crystal	system	method	remark	net s spin on the atom (in its PAW sphere) [electrons]	net p spin on the atom (in its PAW sphere) [electrons]
amorphous InGaZnO4 of low density (4.75 g/cm³)	O atom (neighbours Zn at 1.92 Å (which has 4 O), In at 2.12 Å (4 O), In at 2.31 Å (4 O), In at 2.32 Å (6 O); 3.49 Å from the defect) at an O vacancy holding one H (charge 0; as H on metal; the missing O was bonded to 3 In; nearest metals In at 2.3 Å, In at 2.3 Å, In at 3.0 Å, Zn at 3.2 Å and Ga at 3.2 Å)	HSE06 on r²SCAN geometries	a learned potential made the glass; this form is never the stable one in HSE06	0.013	0.084